Simulation summary

At the GGA-PBEsol level, B substituting for C (site 2 of 2) in Hf5Ga2C3 (C2/m) (1 in 9) shows a D(E) averaged from about 0.4 eV below to about 0.4 eV above E_F of 0.296 states/eV per atom. At the GGA-PBEsol level, neutral antisite Nb on the Mo sublattice (next to 6 Se) in a sheet of Mo2NbSSe5 (supercell size: 27 atoms) shows a D(E) averaged from about 0.4 eV below to about 0.4 eV above E_F of 0.416 states/eV per atom. According to r2SCAN+SOC, the neutral La vacancy (10-fold site) in Zn2Pd5La5 (No. 12) (supercell size: 36 atoms) has a D(E) averaged from about 0.4 eV below to about 0.4 eV above E_F of 0.665 states/eV per atom. According to HSE, vanadium at the Cr position in Pt6CrNb (No. 123) (site fraction 1/4) has a D(E) averaged from about 0.4 eV below to about 0.4 eV above E_F of 0.339 states/eV per atom, a spin polarization near the Fermi level of 18.17 %, a total magnetic moment per cell of 13.35 Bohr magnetons and a maximum spin magnetic moment on a single atom of 3.606 Bohr magnetons. According to GGA-PBEsol, Ba3SrTiCoO8 (Amm2) (remark: doubtful: the average over energy may be far from the value at the Fermi level itself, and can even change the other way) has a D(E) averaged from about 0.4 eV below to about 0.4 eV above E_F of 0.329 states/eV per atom. At the r²SCAN level, Ir3PtGa4 (P4/mmm) shows a D(E) averaged from about 0.4 eV below to about 0.4 eV above E_F of 0.233 states/eV per atom. According to GGA-PBEsol, the neutral Cu vacancy (site 3 of 4) in Cu7Ir (No. 123) (supercell size: 32 atoms) has a D(E) averaged from about 0.4 eV below to about 0.4 eV above E_F of 0.627 states/eV per atom. According to HSE, Cd at the Pd position (next to 7 Au, 3 Cu and 2 Pd) in CuAu2Pd2 (No. 12) (Cd doping level: 12.5%) has a D(E) averaged from about 0.4 eV below to about 0.4 eV above E_F of 0.263 states/eV per atom. According to HISS, neutral antisite P on the Fe sublattice in IrFeCaP2 (No. 119) (supercell size: 25 atoms) has a D(E) averaged from about 0.4 eV below to about 0.4 eV above E_F of 0.174 states/eV per atom. At the vdW-DF-cx level, ReTa3S6Se2 (No. 8) shows a D(E) averaged from about 0.4 eV below to about 0.4 eV above E_F of 0.363 states/eV per atom. According to TM, CuCoSr2P2 (No. 187) has a D(E) averaged from about 0.4 eV below to about 0.4 eV above E_F of 0.584 states/eV per atom, a spin polarization near the Fermi level of -45.17 % and a maximum spin magnetic moment on a single atom of 0.936 Bohr magnetons. According to r2SCAN+D3(BJ), Pd5LaCaAs2 (No. 123) has a D(E) averaged from about 0.4 eV below to about 0.4 eV above E_F of 0.285 states/eV per atom. At the HSE level, Nb substituting for Sc in Sc3Ir2CoSn3 (P-62m) (1 in 9) (remark: doubtful) shows a D(E) averaged from about 0.4 eV below to about 0.4 eV above E_F of 0.116 states/eV per atom, a total magnetic moment per cell of 2.005 Bohr magnetons and a maximum spin magnetic moment on a single atom of 1.119 Bohr magnetons. According to HSEsol, a neutral Al-on-Ti antisite in TiPd4Al3 (R-3m) (32-atom cell) has a D(E) averaged from about 0.4 eV below to about 0.4 eV above E_F of 0.347 states/eV per atom. According to r2SCAN+rVV10, Nb3TiS8 (No. 164) has a D(E) averaged from about 0.4 eV below to about 0.4 eV above E_F of 0.494 states/eV per atom. At the HSEsol level, Ta at the Zr position in InIr2Zr (No. 123) (site fraction 1/8) shows a D(E) averaged from about 0.4 eV below to about 0.4 eV above E_F of 0.270 states/eV per atom. According to SG4, Al2Co4NbTi (No. 115) has a D(E) averaged from about 0.4 eV below to about 0.4 eV above E_F of 0.839 states/eV per atom. According to HISS, the neutral Zr vacancy (next to 1 Hf, 12 Zn and 3 Zr) in Zn8Zr3Hf (No. 156) (supercell size: 36 atoms) has a D(E) averaged from about 0.4 eV below to about 0.4 eV above E_F of 0.647 states/eV per atom. At the MS2 level, In at the Si position in W4C3Si (No. 194) (In doping level: 25%) shows a D(E) averaged from about 0.4 eV below to about 0.4 eV above E_F of 0.490 states/eV per atom. At the r2SCAN+rVV10 level, Mn substituting for Nb in rock-salt NbC (Fm-3m) (1 in 16) shows a D(E) averaged from about 0.4 eV below to about 0.4 eV above E_F of 0.386 states/eV per atom, a spin polarization near the Fermi level of 9.01 % and a maximum spin magnetic moment on a single atom of 3.220 Bohr magnetons. According to HSE, GaIr3Y2Si4 (No. 115) has a D(E) averaged from about 0.4 eV below to about 0.4 eV above E_F of 0.375 states/eV per atom. According to r2SCAN+D3(BJ), Sn2Hf3Se5Te5 (No. 1) has a D(E) averaged from about 0.4 eV below to about 0.4 eV above E_F of 0.165 states/eV per atom. At the GGA-PBEsol level, nickel selenide (NiSe) (No. 176) shows a D(E) averaged from about 0.4 eV below to about 0.4 eV above E_F of 0.675 states/eV per atom. According to HSE12s+SOC, neutral interstitial Bi in Bi3Mg4 (No. 220) (supercell size: 28 atoms) has a D(E) averaged from about 0.4 eV below to about 0.4 eV above E_F of 0.255 states/eV per atom. At the DFT-LDA level, Mn7BiO12 (No. 8) shows a D(E) averaged from about 0.4 eV below to about 0.4 eV above E_F of 0.250 states/eV per atom, a spin polarization near the Fermi level of 40.54 % and a maximum spin magnetic moment on a single atom of 4.059 Bohr magnetons. At the GGA-PBEsol level, neutral antisite Ag on the Ba sublattice in AuAgBa2Sb2 (No. 187) (supercell size: 24 atoms) shows a D(E) averaged from about 0.4 eV below to about 0.4 eV above E_F of 0.197 states/eV per atom. According to r2SCAN+rVV10, Fe at the Mo position in dimolybdenum carbide (Mo2C) (No. 162) (site fraction 1/18) has a D(E) averaged from about 0.4 eV below to about 0.4 eV above E_F of 0.591 states/eV per atom, a spin polarization near the Fermi level of -3.76 %, a total magnetic moment per cell of 3.044 Bohr magnetons and a maximum spin magnetic moment on a single atom of 2.767 Bohr magnetons. At the GGA-PBEsol level, Zn at the Ni position in CuNi3S8 (No. 148) (site fraction 1/6) (remark: doubtful: the cells may be in different spin or electronic states, so their differences needn't come from the stated change) shows a D(E) averaged from about 0.4 eV below to about 0.4 eV above E_F of 0.562 states/eV per atom. At the rMS-RPBEl level, dititanium carbide (Ti2C) (No. 141) shows a D(E) averaged from about 0.4 eV below to about 0.4 eV above E_F of 0.487 states/eV per atom. At the LAK level, Rh3S8 (No. 148) shows a D(E) averaged from about 0.4 eV below to about 0.4 eV above E_F of 0.349 states/eV per atom. At the GGA-PBEsol level, Zr at the Cu position in CuPt7 (No. 225) (site fraction 1/4) (remark: doubtful) shows a D(E) averaged from about 0.4 eV below to about 0.4 eV above E_F of 1.062 states/eV per atom. According to HSE, a neutral Si-on-Te antisite (site 1 of 2) in Y4SiSbTe2 (P2/m) (32-atom cell) has a D(E) averaged from about 0.4 eV below to about 0.4 eV above E_F of 0.175 states/eV per atom.